Simulation summary

[DFT-r2SCAN] Sr3Nb2O7 (I4/mmm), (101) surface: E_vac − EF = 2.12 eV
[r²SCAN+DMFT on the frontier bands at 600 K, paramagnetic] O2V(M), bands: r2scan, kelvin: 600: paramagnetic DMFT energy gap in a low-energy model of the frontier bands = 0.0 eV; vs lab value: VO2 (monoclinic, P21/c): band gap = 0.7 eV (low-temperature semiconducting phase)
[DFT-r2SCAN] InV2O4 (I41/amd): modulus of rigidity = 42 GPa, Young's modulus E = 118 GPa
[HSEsol] Ag15HgCd8Ge7BSe32 (P1): total magnetic moment per atom = 0.00 μB/atom
[r²SCAN+rVV10] PtTe8 (C2/m): theoretical VBM–CBM gap = 0.11 eV
[DFT-r2SCAN] Al5NbSiTi (P4/mmm): average energy of a set of vacancies = 1.54 eV
[r²SCANh] BeLiO4V (I-4): theoretical direct band gap = 5.09 eV, volumetric mass density = 2.85 g cm⁻³, E_compound − E_competing phases = 15 meV atom⁻¹
[DFT-r2SCAN] Al3Sc2W (Cmcm), (001) facet: surface energy per unit area = 1.82 J/m²